Calculated properties

monoclinic NaLi2ZnF6 (C2/c); r²SCAN; Zn 3d PDOS per atom integrated over occupied states 9.6; VBM-referenced center of mass of the occupied Zn 3d partial DOS -4.72 eV; F 2p PDOS per atom integrated over occupied states 5.7; VBM-referenced center of mass of the occupied F 2p partial DOS -1.79 eV
orthorhombic Rb2LiSrBr5 (Cmc21); r²SCAN+rVV10; Rb 4p PDOS per atom integrated over occupied states 6.0; VBM-referenced center of mass of the occupied Rb 4p partial DOS -8.82 eV; Br 4p PDOS per atom integrated over occupied states 5.8; VBM-referenced center of mass of the occupied Br 4p partial DOS -0.96 eV
monoclinic Pb2MgSnCl8 (P2/m); r²SCAN+rVV10; Pb 6s PDOS per atom integrated over occupied states 2.0; VBM-referenced center of mass of the occupied Pb 6s partial DOS -6.55 eV; Pb 6p PDOS per atom integrated over occupied states 1.2; Sn 5s PDOS per atom integrated over occupied states 2.0; VBM-referenced center of mass of the occupied Sn 5s partial DOS -4.53 eV; Sn 5p PDOS per atom integrated over occupied states 1.3
rhombohedral NaInO2 (sodium indate) (R-3m); r²SCAN; In 5s PDOS per atom integrated over occupied states 0.6; VBM-referenced center of mass of the occupied In 5s partial DOS -4.13 eV; In 5p PDOS per atom integrated over occupied states 0.8; VBM-referenced center of mass of the occupied In 5p partial DOS -2.44 eV; O 2p PDOS per atom integrated over occupied states 5.1; VBM-referenced center of mass of the occupied O 2p partial DOS -1.45 eV
tetragonal La2Au3ZnSn4 (P-4m2); r²SCAN; La 5d PDOS per atom integrated over occupied states 2.1; normalized first moment of the occupied La 5d projected density of states about E_F -2.46 eV; La 4f PDOS per atom integrated over occupied states 0.2; normalized first moment of the occupied La 4f projected density of states about E_F -1.56 eV; Au 5d PDOS per atom integrated over occupied states 9.6; normalized first moment of the occupied Au 5d projected density of states about E_F -5.32 eV
orthorhombic K2InCl5·H2O (Pnma); r²SCAN; O 2p PDOS per atom integrated over occupied states 4.9; VBM-referenced center of mass of the occupied O 2p partial DOS -4.37 eV; H 1s PDOS per atom integrated over occupied states 0.4; VBM-referenced center of mass of the occupied H 1s partial DOS -7.06 eV; Cl 3p PDOS per atom integrated over occupied states 5.6; VBM-referenced center of mass of the occupied Cl 3p partial DOS -0.94 eV
ZrTi5 (C2/c); r²SCAN; Zr 4d PDOS per atom integrated over occupied states 3.5; normalized first moment of the occupied Zr 4d projected density of states about E_F -1.53 eV; Ti 3d PDOS per atom integrated over occupied states 2.9; normalized first moment of the occupied Ti 3d projected density of states about E_F -1.26 eV
triclinic C20H12N4S4 (P-1); r²SCAN+rVV10; S 3p PDOS per atom integrated over occupied states 3.9; VBM-referenced center of mass of the occupied S 3p partial DOS -3.08 eV
orthorhombic NbVAu (Fmm2); r²SCAN; Nb 4d PDOS per atom integrated over occupied states 4.4; normalized first moment of the occupied Nb 4d projected density of states about E_F -2.06 eV; V 3d PDOS per atom integrated over occupied states 3.9; normalized first moment of the occupied V 3d projected density of states about E_F -1.43 eV; Au 5d PDOS per atom integrated over occupied states 9.6; normalized first moment of the occupied Au 5d projected density of states about E_F -5.34 eV
orthorhombic Y2Pd3Ga5 (Cmc21); r²SCAN; Y 4d PDOS per atom integrated over occupied states 2.1; normalized first moment of the occupied Y 4d projected density of states about E_F -2.57 eV; Pd 4d PDOS per atom integrated over occupied states 9.2; normalized first moment of the occupied Pd 4d projected density of states about E_F -3.61 eV; Ga 4s PDOS per atom integrated over occupied states 1.1; normalized first moment of the occupied Ga 4s projected density of states about E_F -6.54 eV
orthorhombic LaPdPt2Ga2 (Cmmm); r²SCAN; La 5d PDOS per atom integrated over occupied states 2.0; normalized first moment of the occupied La 5d projected density of states about E_F -3.13 eV; La 4f PDOS per atom integrated over occupied states 0.2; normalized first moment of the occupied La 4f projected density of states about E_F -2.39 eV; Pd 4d PDOS per atom integrated over occupied states 9.2; normalized first moment of the occupied Pd 4d projected density of states about E_F -3.71 eV
monoclinic K2CrHf2Se6 (C2/m); r²SCAN+rVV10; K 3p PDOS per atom integrated over occupied states 6.0; VBM-referenced center of mass of the occupied K 3p partial DOS -15.07 eV; Cr 3d PDOS per atom integrated over occupied states 4.7; VBM-referenced center of mass of the occupied Cr 3d partial DOS -2.25 eV; Hf 5d PDOS per atom integrated over occupied states 2.6; Se 4p PDOS per atom integrated over occupied states 4.8
triclinic C15H10Cl2N2O2 (P-1); r²SCAN+rVV10; N 2p PDOS per atom integrated over occupied states 3.2; VBM-referenced center of mass of the occupied N 2p partial DOS -5.69 eV; Cl 3p PDOS per atom integrated over occupied states 5.0; VBM-referenced center of mass of the occupied Cl 3p partial DOS -3.35 eV
orthorhombic La3GaSi2 (Pnma); r²SCAN; Ga 4p PDOS per atom integrated over occupied states 2.1; normalized first moment of the occupied Ga 4p projected density of states about E_F -2.99 eV; Si 3p PDOS per atom integrated over occupied states 2.9; normalized first moment of the occupied Si 3p projected density of states about E_F -2.05 eV
monoclinic MgPdSi (P21/c); r²SCAN; Pd 4d PDOS per atom integrated over occupied states 9.4; normalized first moment of the occupied Pd 4d projected density of states about E_F -4.10 eV; Si 3p PDOS per atom integrated over occupied states 3.4; normalized first moment of the occupied Si 3p projected density of states about E_F -3.97 eV
cubic IrSn2 (Fm-3m); r²SCAN; Ir 5d PDOS per atom integrated over occupied states 8.3; normalized first moment of the occupied Ir 5d projected density of states about E_F -2.72 eV; Sn 5s PDOS per atom integrated over occupied states 1.4; normalized first moment of the occupied Sn 5s projected density of states about E_F -7.76 eV; Sn 5p PDOS per atom integrated over occupied states 2.5; normalized first moment of the occupied Sn 5p projected density of states about E_F -3.82 eV
tetragonal Y2PtAu3Al4 (P-4m2); r²SCAN; Al 3p PDOS per atom integrated over occupied states 2.4; normalized first moment of the occupied Al 3p projected density of states about E_F -3.44 eV
foordite tin niobate; r²SCAN; O 2p PDOS per atom integrated over occupied states 4.9; VBM-referenced center of mass of the occupied O 2p partial DOS -3.72 eV
FeB-type YNi; r²SCAN; Y 4d PDOS per atom integrated over occupied states 2.1; normalized first moment of the occupied Y 4d projected density of states about E_F -2.00 eV; Ni 3d PDOS per atom integrated over occupied states 8.9; normalized first moment of the occupied Ni 3d projected density of states about E_F -1.86 eV
monoclinic NaGeNbO5 (P21/c); r²SCAN; O 2p PDOS per atom integrated over occupied states 5.0; VBM-referenced center of mass of the occupied O 2p partial DOS -1.97 eV
monoclinic BiP (bismuth phosphide) (C2/m); r²SCAN+rVV10; Bi 6s PDOS per atom integrated over occupied states 1.9; normalized first moment of the occupied Bi 6s projected density of states about E_F -10.93 eV; Bi 6p PDOS per atom integrated over occupied states 3.0; normalized first moment of the occupied Bi 6p projected density of states about E_F -2.96 eV; P 3p PDOS per atom integrated over occupied states 3.4; normalized first moment of the occupied P 3p projected density of states about E_F -4.47 eV
YMg3Co (P21/m); r²SCAN; Y 4d PDOS per atom integrated over occupied states 2.6; normalized first moment of the occupied Y 4d projected density of states about E_F -1.62 eV; Co 3d PDOS per atom integrated over occupied states 8.0; normalized first moment of the occupied Co 3d projected density of states about E_F -1.64 eV
Rb3CeSc3Se8 (R-3m); r²SCAN+rVV10; Se 4p PDOS per atom integrated over occupied states 4.8; VBM-referenced center of mass of the occupied Se 4p partial DOS -1.65 eV
K3Y3SnS8 (R-3m); r²SCAN+rVV10; K 3p PDOS per atom integrated over occupied states 6.0; VBM-referenced center of mass of the occupied K 3p partial DOS -12.66 eV; Y 4d PDOS per atom integrated over occupied states 1.7; Sn 5s PDOS per atom integrated over occupied states 1.2; VBM-referenced center of mass of the occupied Sn 5s partial DOS -7.16 eV; Sn 5p PDOS per atom integrated over occupied states 1.9
orthorhombic SrCu2P4 (Fddd); r²SCAN; Cu 3d PDOS per atom integrated over occupied states 9.7; normalized first moment of the occupied Cu 3d projected density of states about E_F -3.69 eV; P 3p PDOS per atom integrated over occupied states 3.9; normalized first moment of the occupied P 3p projected density of states about E_F -4.56 eV
monoclinic Ti2Co2BiSb (Pm); r²SCAN; Ti 3d PDOS per atom integrated over occupied states 2.9; VBM-referenced center of mass of the occupied Ti 3d partial DOS -1.48 eV; Co 3d PDOS per atom integrated over occupied states 8.1; VBM-referenced center of mass of the occupied Co 3d partial DOS -1.36 eV; Bi 6s PDOS per atom integrated over occupied states 1.6; VBM-referenced center of mass of the occupied Bi 6s partial DOS -11.47 eV
tetragonal FeRu3Ga2 (P4/mmm); r²SCAN; Ga 4p PDOS per atom integrated over occupied states 2.1; normalized first moment of the occupied Ga 4p projected density of states about E_F -4.01 eV
hexagonal Ba4SrInGa5 (P-6m2); r²SCAN; Ba 5p PDOS per atom integrated over occupied states 5.9; normalized first moment of the occupied Ba 5p projected density of states about E_F -14.30 eV; In 5s PDOS per atom integrated over occupied states 1.6; normalized first moment of the occupied In 5s projected density of states about E_F -4.79 eV; In 5p PDOS per atom integrated over occupied states 3.6; normalized first moment of the occupied In 5p projected density of states about E_F -0.62 eV
RbCdB3O6 (C2/c); r²SCAN; O 2p PDOS per atom integrated over occupied states 5.0; VBM-referenced center of mass of the occupied O 2p partial DOS -2.87 eV
antiperovskite Fe3SnN; r²SCAN; Fe 3d PDOS per atom integrated over occupied states 6.7; normalized first moment of the occupied Fe 3d projected density of states about E_F -2.56 eV; Sn 5s PDOS per atom integrated over occupied states 1.5; normalized first moment of the occupied Sn 5s projected density of states about E_F -8.68 eV; Sn 5p PDOS per atom integrated over occupied states 3.0; normalized first moment of the occupied Sn 5p projected density of states about E_F -4.31 eV
Sr2PdBr (P21/m); r²SCAN+rVV10; Pd 4d PDOS per atom integrated over occupied states 9.7; normalized first moment of the occupied Pd 4d projected density of states about E_F -2.99 eV; Br 4p PDOS per atom integrated over occupied states 5.8; normalized first moment of the occupied Br 4p projected density of states about E_F -6.06 eV
monoclinic K5Cr2S6 (Cc); r²SCAN+rVV10; K 3p PDOS per atom integrated over occupied states 6.0; VBM-referenced center of mass of the occupied K 3p partial DOS -14.17 eV; Cr 3d PDOS per atom integrated over occupied states 4.8; VBM-referenced center of mass of the occupied Cr 3d partial DOS -2.86 eV; S 3p PDOS per atom integrated over occupied states 4.9; VBM-referenced center of mass of the occupied S 3p partial DOS -2.88 eV